Ti₂NbZn (P4/mmm); HSE12s; density of states within about 0.4 eV of the Fermi energy: 0.749 states/eV per atom
Mg₄IrRh₃ (R3̄m), neutral Ir vacancy (V_Ir), 32-atom cell; optB86b-vdW; density of states within about 0.4 eV of the Fermi energy: 0.787 states/eV per atom
BiIn3Te6 (P21/m); DFT-LDA; density of states within about 0.4 eV of the Fermi energy: 0.206 states/eV per atom
AgCu₂I₄ (I4̄), Br-on-I substitution (Br_I), 1 in 20; r²SCAN; density of states within about 0.4 eV of the Fermi energy: 0.772 states/eV per atom
Zr₅SnGe₂ (Fmmm), Al-on-Sn substitution (Al_Sn), 1 in 4; WC; density of states within about 0.4 eV of the Fermi energy: 1.005 states/eV per atom
Zr₂RuPt₃Si₄ (P4̄m2), Ta-on-Zr substitution (Ta_Zr), 1 in 8; vdW-DF2; density of states within about 0.4 eV of the Fermi energy: 0.301 states/eV per atom
Sr₂Cu₃InSn₄ (C222), Y-on-Sr substitution (Y_Sr), 1 in 6; optB88-vdW; density of states within about 0.4 eV of the Fermi energy: 0.308 states/eV per atom
Ti2Te (C2/m); r²SCAN; density of states within about 0.4 eV of the Fermi energy: 0.909 states/eV per atom
ScAu₅ (P6̄2m), Cd-on-Au substitution (Cd_Au) (next to 10 Au and 2 Sc), 1 in 30; MS-B86bl; density of states within about 0.4 eV of the Fermi energy: 0.483 states/eV per atom
Sb₂AsS₂ (C2/m), Al-on-S substitution (Al_S) (3-fold site), 8.33% Al; BEEF-vdW; density of states within about 0.4 eV of the Fermi energy: 0.194 states/eV per atom
MnCoP₆ (C2/m), neutral Co antisite on the Mn site (Co_Mn), 32-atom cell; GGA-PBEsol; density of states within about 0.4 eV of the Fermi energy: 0.348 states/eV per atom; spin polarisation of the electronic states near the Fermi level: -68.33 %; total magnetization of the cell: 5.225 μB; max. atomic spin moment m_s: 1.716 μB
HfV3In2C2 (P3m1), Ti substituting for V (site 3 of 3), 1 in 12; mBEEF; density of states within about 0.4 eV of the Fermi energy: 0.590 states/eV per atom
AuAg₁₄Bi (Amm2), neutral Ag vacancy (V_Ag) (site 1 of 7), 32-atom cell; r2SCAN-L; density of states within about 0.4 eV of the Fermi energy: 0.300 states/eV per atom
Hf₃Zr₂C₂N₃ (C2/m); r2SCAN+SOC; density of states within about 0.4 eV of the Fermi energy: 0.215 states/eV per atom
TiAl (I4₁/amd); MGGAC; density of states within about 0.4 eV of the Fermi energy: 0.536 states/eV per atom
CaCuSn (Pnma); OFR2; density of states within about 0.4 eV of the Fermi energy: 0.421 states/eV per atom
Y2Ir5P2 (P4/mmm); DFT-LDA; density of states within about 0.4 eV of the Fermi energy: 0.372 states/eV per atom
Ti₃IrRh₂ (P4/mmm), vanadium-on-Ti substitution (next to 8 Rh and 4 Ti), 1 in 12; r²SCAN; density of states within about 0.4 eV of the Fermi energy: 0.894 states/eV per atom; spin polarisation of the electronic states near the Fermi level: 5.47 %; max. atomic spin moment m_s: 1.947 μB
rock-salt TaC, Ge-on-C substitution (Ge_C), 1 in 27; r²SCAN; density of states within about 0.4 eV of the Fermi energy: 0.301 states/eV per atom
Ti₂V₃C₄ (C2/m), Mn-on-vanadium substitution (Mn_V) (6-fold site), 1 in 9; HSE; density of states within about 0.4 eV of the Fermi energy: 0.302 states/eV per atom; spin polarisation of the electronic states near the Fermi level: 1.76 %; total magnetization of the cell: 2.263 μB; max. atomic spin moment m_s: 3.029 μB
VNi₂Te₃ (P2₁/m); BEEF-vdW; density of states within about 0.4 eV of the Fermi energy: 0.704 states/eV per atom
Cu₂Cr₃SbS₈ (R3̄m); GAM; density of states within about 0.4 eV of the Fermi energy: 0.293 states/eV per atom; spin polarisation of the electronic states near the Fermi level: 42.91 %; max. atomic spin moment m_s: 3.152 μB
L12 VCo₃; DFT-LDA; density of states within about 0.4 eV of the Fermi energy: 1.030 states/eV per atom
Ti₂NiAu (P4mm), Pd-on-Ni substitution (Pd_Ni), 1 in 8; HSE; density of states within about 0.4 eV of the Fermi energy: 0.500 states/eV per atom
LaAu₂ZnGa (I4̄m2), Ag-on-Au substitution (Ag_Au), 1 in 10; HSE; density of states within about 0.4 eV of the Fermi energy: 0.510 states/eV per atom
Sc₂MoCr (P4mm), neutral Mo vacancy (V_Mo), 32-atom cell; HISS; density of states within about 0.4 eV of the Fermi energy: 0.545 states/eV per atom
Sc₄TeSe₃ (Pmmm), neutral Se antisite on the Te site (Se_Te), 32-atom cell; HSE; density of states within about 0.4 eV of the Fermi energy: 0.509 states/eV per atom
Hf₅Te₄ (I4/m), Li-on-Hf substitution (Li_Hf) (13-fold site), 1 in 15; r²SCAN; density of states within about 0.4 eV of the Fermi energy: 0.582 states/eV per atom
LaFeAl11 (P-1), neutral Al vacancy (next to 10 Al), 26-atom cell; DFT-LDA; density of states within about 0.4 eV of the Fermi energy: 0.439 states/eV per atom
ScCuIn (P6₃/mmc), neutral Sc self-interstitial (Scᵢ), 36-atom cell; BEEF-vdW; density of states within about 0.4 eV of the Fermi energy: 0.702 states/eV per atom
La₃Cu₄Al₄ (I4̄2m), Ni-on-Cu substitution (Ni_Cu), 1 in 12; DFT-LDA; density of states within about 0.4 eV of the Fermi energy: 0.619 states/eV per atom
TiV₄Mo₃ (P4/mmm), neutral Ti antisite on the vanadium site (Ti_V), 32-atom cell; rMS-RPBEl; density of states within about 0.4 eV of the Fermi energy: 1.245 states/eV per atom